{"formula": "amorphous gallium-zinc oxide (5:1 Ga:Zn)", "case": "O atom (bonded to 3 Ga; 2.67 Å from the defect) (the lower in coupling of 2 such) at an O vacancy holding two H (charge +2; as one H on metal and a hydroxyl; the missing O was bonded to 3 Ga; nearest metals Ga at 1.8 Å, Ga at 1.8 Å, Ga at 2.5 Å, Ga at 3.3 Å and Ga at 3.4 Å)", "xc": "LAK on r2SCAN geometries", "remark": "such values missed their lab check; a learned potential made the glass; the sign means little, as η is near 1", "oxygen-17 quadrupolar coupling C_Q [MHz]": -3.34}
{"formula": "amorphous indium-zinc oxide (5:1 In:Zn)", "case": "O atom (bonded to 3 In and 1 Zn; to 2 In and 1 Zn without the defect; 3.25 Å from the defect) at an O vacancy (charge +2; the missing O was bonded to 3 In and 1 Zn; nearest metals Zn at 1.3 Å, In at 2.3 Å, In at 2.4 Å, In at 2.9 Å and Zn at 3.2 Å)", "xc": "LAK on r2SCAN geometries", "remark": "such values missed their lab check; a learned potential made the glass; includes a lasting rearrangement of the glass", "oxygen-17 quadrupolar coupling C_Q [MHz]": -3.23}
{"formula": "amorphous indium-zinc oxide (1:2 In:Zn)", "case": "O atom (bonded to 1 In and 3 Zn; 3.96 Å from the defect) at an O vacancy with two H 4.3 Å away (charge 0; as two H on metals; the missing O was bonded to 4 In; the metals nearest to the vacant site are In at 2.2 Å, In at 2.7 Å, In at 2.7 Å, In at 2.9 Å and Zn at 3.0 Å)", "xc": "LAK on r2SCAN geometries", "remark": "such values missed their lab check; a learned potential made the glass; includes a lasting rearrangement of the glass", "oxygen-17 quadrupolar coupling C_Q [MHz]": 1.98}
{"formula": "amorphous InGaZnO4 (cooled at 3 K/ps)", "case": "O atom (bonded to 2 In and 2 Zn; 2.75 Å from the defect) at an O vacancy with one H 2.2 Å away (charge -1; as H on metal; the missing O was bonded to 1 In, 1 Ga and 2 Zn; the metals nearest to the vacant site are Ga at 1.7 Å, Zn at 1.8 Å, Zn at 2.3 Å, In at 2.4 Å and Zn at 2.9 Å)", "xc": "r2SCAN", "remark": "such values missed their lab check; a learned potential made the glass; metals trap two of the electrons, and in HSE06 such forms are almost never as stable as charge +1; the sign means little, as η is near 1", "oxygen-17 quadrupolar coupling C_Q [MHz]": -1.82, "EFG asymmetry parameter η": 0.93}
{"formula": "amorphous indium-zinc oxide (1:1 In:Zn)", "case": "O atom (bonded to 3 In and 2 Zn; 3.33 Å from the defect) at an O vacancy holding two H (charge 0; as two H on metals; the missing O was bonded to 3 In; nearest metals In at 1.9 Å, In at 2.3 Å, In at 2.4 Å, Zn at 3.2 Å and Zn at 3.3 Å)", "xc": "LAK on r2SCAN geometries", "remark": "such values missed their lab check; a learned potential made the glass; includes a lasting rearrangement of the glass; the sign means little, as η is near 1", "oxygen-17 quadrupolar coupling C_Q [MHz]": -0.65}
{"formula": "amorphous In-Zn oxide (In:Zn = 1:3)", "case": "O atom (bonded to 2 In and 2 Zn; 3.28 Å from the defect) at an O vacancy holding two H (charge 0; as two H on metals; the missing O was bonded to 3 In and 1 Zn; nearest metals In at 1.7 Å, Zn at 2.3 Å, In at 2.4 Å, In at 2.7 Å and In at 3.6 Å)", "xc": "r2SCAN", "remark": "such values missed their lab check; a learned potential made the glass", "oxygen-17 quadrupolar coupling C_Q [MHz]": 2.25, "EFG asymmetry parameter η": 0.66}
{"formula": "amorphous gallium-zinc oxide (1:1 Ga:Zn)", "case": "O atom (bonded to 2 Ga and 1 Zn; 1.99 Å from the defect) at an O vacancy (charge +2; the missing O was bonded to 2 Ga and 1 Zn; nearest metals Zn at 2.1 Å, Ga at 2.1 Å, Ga at 2.5 Å, Ga at 3.1 Å and Ga at 3.7 Å)", "xc": "LAK on r2SCAN geometries", "remark": "such values missed their lab check; a learned potential made the glass; includes a lasting rearrangement of the glass", "oxygen-17 quadrupolar coupling C_Q [MHz]": -3.52}
{"formula": "amorphous mixed oxide of indium, gallium and zinc in the atomic proportions 1:2:1", "case": "O atom (bonded to 2 Ga and 1 Zn; 2.79 Å from the defect) at an O vacancy holding one H (charge -1; as H on metal; the missing O was bonded to 1 In and 2 Ga; nearest metals Ga at 1.7 Å, Ga at 2.1 Å, Ga at 2.5 Å, In at 3.2 Å and In at 3.4 Å)", "xc": "HSE06 on r2SCAN geometries", "remark": "such values missed their lab check; a learned potential made the glass; metals trap two of the electrons, and in HSE06 such forms are almost never as stable as charge +1; includes a lasting rearrangement of the glass", "oxygen-17 quadrupolar coupling C_Q [MHz]": 5.70}
{"formula": "amorphous gallium-zinc oxide (1:2 Ga:Zn)", "case": "O atom (bonded to 1 Ga and 2 Zn at 1.81 to 1.95 Å), non-defective cell, melt-quench realization 3", "xc": "r2SCAN", "remark": "such values missed their lab check; a learned potential made the glass", "oxygen-17 quadrupolar coupling C_Q [MHz]": 5.43, "EFG asymmetry parameter η": 0.45}
{"formula": "amorphous mixed oxide of indium, gallium and zinc in the atomic proportions 4:1:1", "case": "O atom (bonded to 4 In; to 5 In without the defect; 3.26 Å from the defect) at an O vacancy (charge 0; the missing O was bonded to 3 In and 2 Zn; nearest metals In at 1.5 Å, In at 2.3 Å, In at 2.4 Å, Zn at 2.4 Å and Zn at 2.5 Å)", "xc": "HSE06 on r2SCAN geometries", "remark": "such values missed their lab check; a learned potential made the glass", "oxygen-17 quadrupolar coupling C_Q [MHz]": -2.52}
{"formula": "amorphous indium-zinc oxide (1:5 In:Zn)", "case": "O atom (bonded to 4 Zn; 3.48 Å from the defect) at interstitial H (charge +1; as a hydroxyl; nearest metals Zn at 2.3 Å, Zn at 2.4 Å, Zn at 2.6 Å, Zn at 2.7 Å and Zn at 2.8 Å)", "xc": "r2SCAN", "remark": "such values missed their lab check; a learned potential made the glass; includes a lasting rearrangement of the glass", "oxygen-17 quadrupolar coupling C_Q [MHz]": -1.13, "EFG asymmetry parameter η": 0.57}
{"formula": "amorphous indium-gallium oxide (1:5 In:Ga)", "case": "O atom (bonded to 2 Ga; 3.60 Å from the defect) at an O vacancy (charge 0; the missing O was bonded to 1 In and 2 Ga; nearest metals In at 1.4 Å, Ga at 1.5 Å, Ga at 2.5 Å, In at 3.4 Å and Ga at 3.6 Å)", "xc": "HSE06 on r2SCAN geometries", "remark": "such values missed their lab check; a learned potential made the glass; the sign means little, as η is near 1", "oxygen-17 quadrupolar coupling C_Q [MHz]": -4.78}